r2SCAN+rVV10 run on PH3 adsorbed on α-cristobalite SiO2(101) with 4.9 single silanols per nm², coverage 0.61 per nm², intact (remark: this method missed its lab check) finished: adsorption energy, negative when adsorption is favourable = -0.33 eV
rev-vdW-DF2//r2SCAN+rVV10 run on NH2 adsorbed on the hydroxylated monoclinic ZrO2 (-111) surface (4.5 bridging OH/nm²), coverage 0.75 per nm², intact (remark: not checked against measurements) finished: adsorption energy, negative when adsorption is favourable = -1.07 eV